Computed values

a-InGaZnO (In:Ga:Zn = 2:1:3), O atom (neighbours Ga at 1.82 Å (which has 4 O), Zn at 1.90 Å (4 O), In at 2.21 Å (6 O), In at 2.63 Å (6 O)), defect-free, quenched sample 3, 1 eV broadening, energy scale calibrated to ZnO's measured peak by r²SCAN with a full core hole (remark: such values missed their lab check; a learned potential made the glass) -> onset of the O K-edge absorption (where the cross-section reaches 0.25 Mb) 532.19 eV, centroid of the O K-edge absorption (over 528 to 548 eV) 538.59 eV, peak energy of the O K-edge absorption (1st of 3 peaks) 533.9 eV, peak energy of the O K-edge absorption (2nd of 3 peaks) 538.2 eV, peak energy of the O K-edge absorption (3rd of 3 peaks) 546.0 eV
amorphous gallium-zinc oxide (5:1 Ga:Zn), O atom (neighbours Ga at 1.87 Å (which has 4 O), Ga at 1.91 Å (4 O), Ga at 1.93 Å (4 O); 1.81 Å from the defect) at an O vacancy (charge +2; the missing O was bonded to 2 Ga and 2 Zn; nearest metals Ga at 2.2 Å, Ga at 2.4 Å, Zn at 2.5 Å, Zn at 2.7 Å and Ga at 3.0 Å), 1 eV broadening, energy scale calibrated to ZnO's measured peak by LAK with a full core hole on r²SCAN geometries (remark: such values missed their lab check; a learned potential made the glass; includes a lasting rearrangement of the glass) -> onset of the O K-edge absorption (where the cross-section reaches 0.25 Mb) 533.20 eV, centroid of the O K-edge absorption (over 528 to 548 eV) 538.42 eV, peak energy of the O K-edge absorption (1st of 2 peaks) 534.3 eV, peak energy of the O K-edge absorption (2nd of 2 peaks) 537.8 eV
amorphous In-Ga-Zn oxide (In:Ga:Zn = 2:3:1), O atom (neighbours Zn at 1.98 Å (which has 5 O), In at 2.14 Å (6 O), In at 2.22 Å (4 O), In at 2.35 Å (6 O); 3.53 Å from the defect) at an O vacancy (charge 0; the missing O was bonded to 1 In, 1 Ga and 1 Zn; nearest metals In at 1.8 Å, Ga at 2.0 Å, Zn at 2.2 Å, In at 3.3 Å and In at 3.5 Å), 1 eV broadening, energy scale calibrated to ZnO's measured peak by r²SCAN with half a core hole (remark: such values missed their lab check; a learned potential made the glass; includes a lasting rearrangement of the glass) -> onset of the O K-edge absorption (where the cross-section reaches 0.25 Mb) 531.37 eV, centroid of the O K-edge absorption (over 528 to 548 eV) 538.37 eV, peak energy of the O K-edge absorption (1st of 3 peaks) 534.4 eV, peak energy of the O K-edge absorption (2nd of 3 peaks) 538.7 eV, peak energy of the O K-edge absorption (3rd of 3 peaks) 544.7 eV
amorphous In-Ga-Zn oxide (In:Ga:Zn = 2:1:2), O atom (neighbours Ga at 1.89 Å (which has 4 O), Zn at 1.97 Å (4 O), Zn at 2.01 Å (4 O), In at 2.25 Å (6 O); 3.89 Å from the defect) at an O vacancy (charge +2; the missing O was bonded to 1 In, 1 Ga and 1 Zn; nearest metals Zn at 2.7 Å, Zn at 2.7 Å, Ga at 2.8 Å, In at 3.1 Å and Ga at 3.6 Å), 1 eV broadening, energy scale calibrated to ZnO's measured peak by r²SCAN with a full core hole (remark: such values missed their lab check; a learned potential made the glass; includes a lasting rearrangement of the glass) -> onset of the O K-edge absorption (where the cross-section reaches 0.25 Mb) 532.44 eV, centroid of the O K-edge absorption (over 528 to 548 eV) 538.41 eV, peak energy of the O K-edge absorption (1st of 2 peaks) 535.2 eV, peak energy of the O K-edge absorption (2nd of 2 peaks) 539.2 eV
a-InGaZnO (In:Ga:Zn = 5:1:6), O atom (of those within 4 Å) whose 1s level changes most at an O vacancy (charge +2) by LAK with a full core hole on r²SCAN geometries (remark: such values missed their lab check; a learned potential made the glass; some sites aren't minima in HSE06; some sites include a lasting rearrangement of the glass) -> onset of the O K-edge absorption (where the cross-section reaches 0.25 Mb, with 1 eV broadening, calibrated to ZnO's measured peak, mean over the 5 sites where it's bonded to 1 In, 1 Ga and 2 Zn) 531.60 eV, onset of the O K-edge absorption (where the cross-section reaches 0.25 Mb, with 1 eV broadening, calibrated to ZnO's measured peak, mean over the 5 sites where it's bonded to 1 In and 3 Zn) 531.47 eV, centroid of the O K-edge absorption (over 528 to 548 eV, with 1 eV broadening, calibrated to ZnO's measured peak, mean over 28 sites) 538.31 eV, centroid of the O K-edge absorption (over 528 to 548 eV, with 1 eV broadening, calibrated to ZnO's measured peak, lowest of 28 sites) 537.71 eV, centroid of the O K-edge absorption (over 528 to 548 eV, with 1 eV broadening, calibrated to ZnO's measured peak, highest of 28 sites) 538.93 eV, scatter (1σ) of the centroid of the O K-edge absorption (over 28 sites) 0.25 eV
amorphous indium-zinc oxide (5:1 In:Zn), O atom (neighbours In at 2.07 Å (which has 5 O), In at 2.13 Å (5 O), In at 2.13 Å (5 O), In at 2.22 Å (5 O)), defect-free, quenched sample 7, 1 eV broadening, energy scale calibrated to ZnO's measured peak by LAK with a full core hole on r²SCAN geometries (remark: such values missed their lab check; a learned potential made the glass) -> onset of the O K-edge absorption (where the cross-section reaches 0.25 Mb) 531.82 eV, centroid of the O K-edge absorption (over 528 to 548 eV) 538.67 eV, peak energy of the O K-edge absorption (1st of 3 peaks) 533.5 eV, peak energy of the O K-edge absorption (2nd of 3 peaks) 538.1 eV, peak energy of the O K-edge absorption (3rd of 3 peaks) 540.1 eV
low-density amorphous InGaZnO4 (4.75 g/cm³), O atom (of a hydroxyl; neighbours Ga at 1.97 Å (which has 4 O), In at 2.14 Å (5 O), Zn at 2.47 Å (4 O); H at 0.981 Å; 0.98 Å from the defect) at interstitial H (charge +1; as a hydroxyl; nearest metals Ga at 2.4 Å, In at 2.7 Å, Zn at 2.9 Å, In at 2.9 Å and Zn at 3.2 Å), 1 eV broadening, energy scale calibrated to ZnO's measured peak by r²SCAN with a full core hole (remark: such values missed their lab check; a learned potential made the glass) -> onset of the O K-edge absorption (where the cross-section reaches 0.25 Mb) 533.80 eV, centroid of the O K-edge absorption (over 528 to 548 eV) 539.17 eV, peak energy of the O K-edge absorption (the only peak) 537.5 eV
amorphous In-Ga-Zn oxide (In:Ga:Zn = 1:1:2), O atom (neighbours Zn at 1.89 Å (which has 4 O), Zn at 1.91 Å (4 O), In at 2.13 Å (6 O)), defect-free, quenched sample 8, 1 eV broadening, energy scale calibrated to ZnO's measured peak by LAK with a full core hole on r²SCAN geometries (remark: such values missed their lab check; a learned potential made the glass) -> onset of the O K-edge absorption (where the cross-section reaches 0.25 Mb) 531.78 eV, centroid of the O K-edge absorption (over 528 to 548 eV) 538.22 eV, peak energy of the O K-edge absorption (1st of 2 peaks) 533.6 eV, peak energy of the O K-edge absorption (2nd of 2 peaks) 537.0 eV
amorphous indium-gallium oxide (3:1 In:Ga), O atom (neighbours In at 2.07 Å (which has 5 O), In at 2.13 Å (6 O), In at 2.14 Å (5 O)), defect-free, quenched sample 8, 1 eV broadening, energy scale calibrated to ZnO's measured peak by r²SCAN with half a core hole (remark: such values missed their lab check; a learned potential made the glass) -> onset of the O K-edge absorption (where the cross-section reaches 0.25 Mb) 531.17 eV, centroid of the O K-edge absorption (over 528 to 548 eV) 538.54 eV, peak energy of the O K-edge absorption (1st of 4 peaks) 533.6 eV, peak energy of the O K-edge absorption (2nd of 4 peaks) 536.2 eV, peak energy of the O K-edge absorption (3rd of 4 peaks) 540.9 eV, peak energy of the O K-edge absorption (4th of 4 peaks) 543.7 eV
a-InGaZnO (In:Ga:Zn = 4:1:1), O atom (neighbours In at 2.10 Å (which has 6 O), In at 2.13 Å (6 O), In at 2.18 Å (5 O), In at 2.39 Å (4 O); 3.07 Å from the defect) at an O vacancy (charge 0; the missing O was bonded to 4 In; nearest metals In at 1.9 Å, In at 2.2 Å, In at 2.3 Å, In at 2.7 Å and In at 3.9 Å), 1 eV broadening, energy scale calibrated to ZnO's measured peak by r²SCAN with a full core hole (remark: such values missed their lab check; a learned potential made the glass) -> onset of the O K-edge absorption (where the cross-section reaches 0.25 Mb) 530.82 eV, centroid of the O K-edge absorption (over 528 to 548 eV) 538.03 eV, peak energy of the O K-edge absorption (1st of 2 peaks) 532.9 eV, peak energy of the O K-edge absorption (2nd of 2 peaks) 538.5 eV
amorphous indium-gallium oxide (2:1 In:Ga), O atom (neighbours In at 2.05 Å (which has 6 O), In at 2.12 Å (6 O), In at 2.17 Å (6 O), In at 2.65 Å (5 O); 2.75 Å from the defect) at an O vacancy (charge 0; the missing O was bonded to 2 In and 1 Ga; nearest metals In at 1.6 Å, Ga at 1.7 Å, In at 2.6 Å, In at 3.3 Å and In at 3.6 Å), 1 eV broadening, energy scale calibrated to ZnO's measured peak by r²SCAN with a full core hole (remark: such values missed their lab check; a learned potential made the glass) -> onset of the O K-edge absorption (where the cross-section reaches 0.25 Mb) 531.16 eV, centroid of the O K-edge absorption (over 528 to 548 eV) 538.17 eV, peak energy of the O K-edge absorption (1st of 3 peaks) 533.8 eV, peak energy of the O K-edge absorption (2nd of 3 peaks) 536.7 eV, peak energy of the O K-edge absorption (3rd of 3 peaks) 539.4 eV
amorphous In-Ga-Zn oxide (In:Ga:Zn = 3:1:2), O atom (neighbours Zn at 1.90 Å (which has 4 O), In at 2.05 Å (5 O), In at 2.08 Å (6 O)), defect-free, quenched sample 7, 1 eV broadening, energy scale calibrated to ZnO's measured peak by r²SCAN with half a core hole (remark: such values missed their lab check; a learned potential made the glass) -> onset of the O K-edge absorption (where the cross-section reaches 0.25 Mb) 530.95 eV, centroid of the O K-edge absorption (over 528 to 548 eV) 538.44 eV, peak energy of the O K-edge absorption (1st of 2 peaks) 537.6 eV, peak energy of the O K-edge absorption (2nd of 2 peaks) 543.3 eV
amorphous gallium-zinc oxide (1:2 Ga:Zn), O atom (neighbours Zn at 1.93 Å (which has 4 O), Zn at 1.97 Å (4 O), Zn at 2.02 Å (4 O), Ga at 2.07 Å (5 O)), defect-free, quenched sample 7, 1 eV broadening, energy scale calibrated to ZnO's measured peak by r²SCAN with a full core hole (remark: such values missed their lab check; a learned potential made the glass) -> onset of the O K-edge absorption (where the cross-section reaches 0.25 Mb) 532.26 eV, centroid of the O K-edge absorption (over 528 to 548 eV) 538.69 eV, peak energy of the O K-edge absorption (1st of 2 peaks) 534.3 eV, peak energy of the O K-edge absorption (2nd of 2 peaks) 539.1 eV
a-InGaZnO (In:Ga:Zn = 3:1:1), O atom (neighbours Ga at 2.09 Å (which has 5 O), In at 2.18 Å (5 O), In at 2.18 Å (6 O), Zn at 2.29 Å (4 O), In at 2.29 Å (6 O)), defect-free, quenched sample 7, 1 eV broadening, energy scale calibrated to ZnO's measured peak by LAK with a full core hole on r²SCAN geometries (remark: such values missed their lab check; a learned potential made the glass) -> onset of the O K-edge absorption (where the cross-section reaches 0.25 Mb) 532.09 eV, centroid of the O K-edge absorption (over 528 to 548 eV) 538.55 eV, peak energy of the O K-edge absorption (1st of 4 peaks) 534.5 eV, peak energy of the O K-edge absorption (2nd of 4 peaks) 537.8 eV, peak energy of the O K-edge absorption (3rd of 4 peaks) 540.2 eV, peak energy of the O K-edge absorption (4th of 4 peaks) 544.2 eV
amorphous indium-zinc oxide (1:1 In:Zn), O atom (neighbours In at 2.08 Å (which has 6 O), In at 2.15 Å (6 O), In at 2.17 Å (6 O), In at 2.59 Å (6 O)), defect-free, quenched sample 5, 1 eV broadening, energy scale calibrated to ZnO's measured peak by r²SCAN with a full core hole (remark: such values missed their lab check; a learned potential made the glass) -> onset of the O K-edge absorption (where the cross-section reaches 0.25 Mb) 531.22 eV, centroid of the O K-edge absorption (over 528 to 548 eV) 538.22 eV, peak energy of the O K-edge absorption (1st of 4 peaks) 532.7 eV, peak energy of the O K-edge absorption (2nd of 4 peaks) 537.8 eV, peak energy of the O K-edge absorption (3rd of 4 peaks) 544.1 eV, peak energy of the O K-edge absorption (4th of 4 peaks) 546.7 eV
amorphous indium-zinc oxide (1:5 In:Zn), O atom (neighbours Zn at 1.84 Å (which has 3 O), Zn at 1.96 Å (4 O), Zn at 1.96 Å (4 O), Zn at 2.21 Å (5 O)), defect-free, quenched sample 6, 1 eV broadening, energy scale calibrated to ZnO's measured peak by r²SCAN with half a core hole (remark: such values missed their lab check; a learned potential made the glass) -> onset of the O K-edge absorption (where the cross-section reaches 0.25 Mb) 531.70 eV, centroid of the O K-edge absorption (over 528 to 548 eV) 539.13 eV, peak energy of the O K-edge absorption (1st of 2 peaks) 535.6 eV, peak energy of the O K-edge absorption (2nd of 2 peaks) 544.8 eV
a-InGaZnO (In:Ga:Zn = 3:2:1), O atom (neighbours Zn at 1.94 Å (which has 4 O), In at 2.09 Å (5 O), In at 2.10 Å (5 O)), defect-free, quenched sample 2, 1 eV broadening, energy scale calibrated to ZnO's measured peak by r²SCAN with half a core hole (remark: such values missed their lab check; a learned potential made the glass) -> onset of the O K-edge absorption (where the cross-section reaches 0.25 Mb) 531.25 eV, centroid of the O K-edge absorption (over 528 to 548 eV) 538.33 eV, peak energy of the O K-edge absorption (1st of 4 peaks) 533.9 eV, peak energy of the O K-edge absorption (2nd of 4 peaks) 538.1 eV, peak energy of the O K-edge absorption (3rd of 4 peaks) 540.3 eV, peak energy of the O K-edge absorption (4th of 4 peaks) 544.2 eV
a-InGaZnO (In:Ga:Zn = 1:3:2), O atom (neighbours Ga at 1.94 Å (which has 4 O), Zn at 1.98 Å (4 O), Ga at 1.99 Å (6 O); 2.19 Å from the defect) at an O vacancy (charge 0; the missing O was bonded to 3 Ga; nearest metals Ga at 1.6 Å, Ga at 2.5 Å, Zn at 2.6 Å, Ga at 2.6 Å and Ga at 3.3 Å), 1 eV broadening, energy scale calibrated to ZnO's measured peak by r²SCAN with a full core hole (remark: such values missed their lab check; a learned potential made the glass) -> onset of the O K-edge absorption (where the cross-section reaches 0.25 Mb) 531.85 eV, centroid of the O K-edge absorption (over 528 to 548 eV) 538.51 eV, peak energy of the O K-edge absorption (1st of 3 peaks) 533.9 eV, peak energy of the O K-edge absorption (2nd of 3 peaks) 536.4 eV, peak energy of the O K-edge absorption (3rd of 3 peaks) 540.3 eV
amorphous indium-zinc oxide (1:3 In:Zn), O atom (neighbours Zn at 1.96 Å (which has 4 O), In at 2.08 Å (5 O), In at 2.15 Å (6 O), Zn at 2.26 Å (4 O)), defect-free, quenched sample 5, 1 eV broadening, energy scale calibrated to ZnO's measured peak by LAK with a full core hole on r²SCAN geometries (remark: such values missed their lab check; a learned potential made the glass) -> onset of the O K-edge absorption (where the cross-section reaches 0.25 Mb) 531.46 eV, centroid of the O K-edge absorption (over 528 to 548 eV) 538.05 eV, peak energy of the O K-edge absorption (1st of 3 peaks) 534.0 eV, peak energy of the O K-edge absorption (2nd of 3 peaks) 537.6 eV, peak energy of the O K-edge absorption (3rd of 3 peaks) 541.1 eV
non-crystalline Ga2O3, O atom (of a hydroxyl; neighbours Ga at 1.88 Å (which has 4 O), Ga at 1.96 Å (6 O); H at 0.978 Å; 0.98 Å from the defect) at interstitial H (charge +1; as a hydroxyl; nearest metals Ga at 2.4 Å, Ga at 2.5 Å, Ga at 2.5 Å, Ga at 2.6 Å and Ga at 3.0 Å), 1 eV broadening, energy scale calibrated to ZnO's measured peak by r²SCAN with a full core hole (remark: such values missed their lab check; a learned potential made the glass) -> onset of the O K-edge absorption (where the cross-section reaches 0.25 Mb) 534.39 eV, centroid of the O K-edge absorption (over 528 to 548 eV) 539.84 eV, peak energy of the O K-edge absorption (1st of 2 peaks) 536.6 eV, peak energy of the O K-edge absorption (2nd of 2 peaks) 540.7 eV
amorphous Ga-Zn oxide (Ga:Zn = 2:1), O atom (neighbours Ga at 1.85 Å (which has 4 O), Zn at 1.94 Å (4 O), Zn at 2.09 Å (4 O), Zn at 2.14 Å (2 O); 2.93 Å from the defect) at an O vacancy (charge 0; the missing O was bonded to 1 Ga and 2 Zn; nearest metals Zn at 1.3 Å, Ga at 1.8 Å, Zn at 2.8 Å, Ga at 3.0 Å and Zn at 3.1 Å), 1 eV broadening, energy scale calibrated to ZnO's measured peak by r²SCAN with a full core hole (remark: such values missed their lab check; a learned potential made the glass; includes a lasting rearrangement of the glass) -> onset of the O K-edge absorption (where the cross-section reaches 0.25 Mb) 531.93 eV, centroid of the O K-edge absorption (over 528 to 548 eV) 538.28 eV, peak energy of the O K-edge absorption (1st of 3 peaks) 533.3 eV, peak energy of the O K-edge absorption (2nd of 3 peaks) 536.3 eV, peak energy of the O K-edge absorption (3rd of 3 peaks) 543.9 eV
amorphous gallium-zinc oxide (1:1 Ga:Zn), O atom (neighbours Ga at 1.86 Å (which has 4 O), Ga at 1.86 Å (4 O), Ga at 1.89 Å (4 O)), defect-free, quenched sample 1, 1 eV broadening, energy scale calibrated to ZnO's measured peak by LAK with a full core hole on r²SCAN geometries (remark: such values missed their lab check; a learned potential made the glass) -> onset of the O K-edge absorption (where the cross-section reaches 0.25 Mb) 533.29 eV, centroid of the O K-edge absorption (over 528 to 548 eV) 538.96 eV, peak energy of the O K-edge absorption (1st of 3 peaks) 535.1 eV, peak energy of the O K-edge absorption (2nd of 3 peaks) 537.3 eV, peak energy of the O K-edge absorption (3rd of 3 peaks) 544.1 eV
amorphous In-Ga-Zn oxide (In:Ga:Zn = 1:1:4), hydroxyl's O at interstitial H (charge +1) by r²SCAN with a full core hole (remark: such values missed their lab check; a learned potential made the glass; most sites include a lasting rearrangement of the glass) -> onset of the O K-edge absorption (where the cross-section reaches 0.25 Mb, with 1 eV broadening, calibrated to ZnO's measured peak, mean over the 5 sites where it's bonded to 3 Zn) 533.64 eV, centroid of the O K-edge absorption (over 528 to 548 eV, with 1 eV broadening, calibrated to ZnO's measured peak, mean over 23 sites) 539.50 eV, centroid of the O K-edge absorption (over 528 to 548 eV, with 1 eV broadening, calibrated to ZnO's measured peak, lowest of 23 sites) 539.11 eV, centroid of the O K-edge absorption (over 528 to 548 eV, with 1 eV broadening, calibrated to ZnO's measured peak, highest of 23 sites) 539.88 eV, scatter (1σ) of the centroid of the O K-edge absorption (over 23 sites) 0.21 eV, centroid of the O K-edge absorption (over 528 to 548 eV, with 1 eV broadening, calibrated to ZnO's measured peak, mean over the 4 sites where it's bonded to 1 Ga and 2 Zn) 539.58 eV
amorphous indium-gallium oxide (1:1 In:Ga), mean spectrum of 8 random O atoms, defect-free, quenched sample 7, 1 eV broadening, energy scale calibrated to ZnO's measured peak by r²SCAN with a full core hole (remark: such values missed their lab check; a learned potential made the glass) -> onset of the O K-edge absorption (where the cross-section reaches 0.25 Mb) 532.06 eV, centroid of the O K-edge absorption (over 528 to 548 eV) 538.60 eV, peak energy of the O K-edge absorption (1st of 2 peaks) 533.8 eV, peak energy of the O K-edge absorption (2nd of 2 peaks) 538.5 eV
a-InGaZnO (In:Ga:Zn = 1:4:1), mean spectrum of 8 random O atoms, defect-free, quenched sample 2, 1 eV broadening, energy scale calibrated to ZnO's measured peak by r²SCAN with half a core hole (remark: such values missed their lab check; a learned potential made the glass) -> onset of the O K-edge absorption (where the cross-section reaches 0.25 Mb) 532.62 eV, centroid of the O K-edge absorption (over 528 to 548 eV) 539.30 eV, peak energy of the O K-edge absorption (1st of 2 peaks) 535.4 eV, peak energy of the O K-edge absorption (2nd of 2 peaks) 539.8 eV
amorphous indium-gallium oxide (1:5 In:Ga), O atom (neighbours Ga at 1.83 Å (which has 4 O), Ga at 1.88 Å (4 O), Ga at 2.14 Å (5 O)), defect-free, quenched sample 2, 1 eV broadening, energy scale calibrated to ZnO's measured peak by r²SCAN with half a core hole (remark: such values missed their lab check; a learned potential made the glass) -> onset of the O K-edge absorption (where the cross-section reaches 0.25 Mb) 532.53 eV, centroid of the O K-edge absorption (over 528 to 548 eV) 539.04 eV, peak energy of the O K-edge absorption (1st of 2 peaks) 535.7 eV, peak energy of the O K-edge absorption (2nd of 2 peaks) 538.6 eV
amorphous indium-zinc oxide (1:2 In:Zn), O atom (neighbours Zn at 1.97 Å (which has 4 O), Zn at 2.03 Å (4 O), In at 2.05 Å (4 O), Zn at 2.05 Å (4 O)), defect-free, quenched sample 5, 1 eV broadening, energy scale calibrated to ZnO's measured peak by r²SCAN with a full core hole (remark: such values missed their lab check; a learned potential made the glass) -> onset of the O K-edge absorption (where the cross-section reaches 0.25 Mb) 531.49 eV, centroid of the O K-edge absorption (over 528 to 548 eV) 538.43 eV, peak energy of the O K-edge absorption (1st of 2 peaks) 534.5 eV, peak energy of the O K-edge absorption (2nd of 2 peaks) 537.5 eV
amorphous gallium-zinc oxide (1:5 Ga:Zn), O atom (neighbours Ga at 1.88 Å (which has 4 O), Zn at 1.97 Å (4 O), Zn at 2.01 Å (3 O), Zn at 2.03 Å (4 O); 3.19 Å from the defect) at an O vacancy (charge +2; the missing O was bonded to 2 Ga and 1 Zn; nearest metals Zn at 2.3 Å, Ga at 2.9 Å, Ga at 2.9 Å, Zn at 3.0 Å and Zn at 3.2 Å), 1 eV broadening, energy scale calibrated to ZnO's measured peak by r²SCAN with half a core hole (remark: such values missed their lab check; a learned potential made the glass; includes a lasting rearrangement of the glass) -> onset of the O K-edge absorption (where the cross-section reaches 0.25 Mb) 532.31 eV, centroid of the O K-edge absorption (over 528 to 548 eV) 539.11 eV, peak energy of the O K-edge absorption (1st of 4 peaks) 534.2 eV, peak energy of the O K-edge absorption (2nd of 4 peaks) 536.5 eV, peak energy of the O K-edge absorption (3rd of 4 peaks) 538.5 eV, peak energy of the O K-edge absorption (4th of 4 peaks) 540.5 eV
amorphous indium-zinc oxide (2:1 In:Zn), O atom (neighbours Zn at 1.91 Å (which has 4 O), Zn at 1.93 Å (4 O), In at 2.10 Å (6 O)), defect-free, quenched sample 5, 1 eV broadening, energy scale calibrated to ZnO's measured peak by LAK with a full core hole on r²SCAN geometries (remark: such values missed their lab check; a learned potential made the glass) -> onset of the O K-edge absorption (where the cross-section reaches 0.25 Mb) 531.20 eV, centroid of the O K-edge absorption (over 528 to 548 eV) 538.35 eV, peak energy of the O K-edge absorption (1st of 4 peaks) 535.0 eV, peak energy of the O K-edge absorption (2nd of 4 peaks) 536.7 eV, peak energy of the O K-edge absorption (3rd of 4 peaks) 540.6 eV, peak energy of the O K-edge absorption (4th of 4 peaks) 543.8 eV
amorphous indium-gallium oxide (1:2 In:Ga), O atom (neighbours Ga at 1.86 Å (which has 4 O), Ga at 1.90 Å (5 O), In at 2.07 Å (5 O); 3.8 Å from the defect) at an O vacancy (charge 0; the missing O was bonded to 1 In and 2 Ga; nearest metals Ga at 1.7 Å, In at 1.8 Å, Ga at 2.4 Å, Ga at 3.4 Å and Ga at 3.4 Å), 1 eV broadening, energy scale calibrated to ZnO's measured peak by r²SCAN with half a core hole (remark: such values missed their lab check; a learned potential made the glass; it may ionize in a larger cell) -> onset of the O K-edge absorption (where the cross-section reaches 0.25 Mb) 532.63 eV, centroid of the O K-edge absorption (over 528 to 548 eV) 539.27 eV, peak energy of the O K-edge absorption (the only peak) 537.4 eV
a-InGaZnO (In:Ga:Zn = 1:3:6), O atom (neighbours Zn at 1.97 Å (which has 4 O), Zn at 2.04 Å (4 O), In at 2.09 Å (5 O), In at 2.33 Å (6 O); 2.45 Å from the defect) at an O vacancy (charge 0; the missing O was bonded to 1 Ga and 3 Zn; nearest metals Ga at 1.4 Å, Zn at 1.7 Å, Zn at 1.8 Å, Zn at 2.5 Å and Zn at 3.5 Å), 1 eV broadening, energy scale calibrated to ZnO's measured peak by r²SCAN with half a core hole (remark: such values missed their lab check; a learned potential made the glass) -> onset of the O K-edge absorption (where the cross-section reaches 0.25 Mb) 531.36 eV, centroid of the O K-edge absorption (over 528 to 548 eV) 538.53 eV, peak energy of the O K-edge absorption (1st of 3 peaks) 533.2 eV, peak energy of the O K-edge absorption (2nd of 3 peaks) 538.6 eV, peak energy of the O K-edge absorption (3rd of 3 peaks) 541.2 eV
amorphous In-Ga-Zn oxide (In:Ga:Zn = 1:2:1), O atom (neighbours Ga at 1.82 Å (which has 4 O), Ga at 1.86 Å (4 O), In at 2.18 Å (5 O)), defect-free, quenched sample 5, 1 eV broadening, energy scale calibrated to ZnO's measured peak by r²SCAN with half a core hole (remark: such values missed their lab check; a learned potential made the glass) -> onset of the O K-edge absorption (where the cross-section reaches 0.25 Mb) 532.80 eV, centroid of the O K-edge absorption (over 528 to 548 eV) 538.89 eV, peak energy of the O K-edge absorption (1st of 2 peaks) 536.2 eV, peak energy of the O K-edge absorption (2nd of 2 peaks) 541.5 eV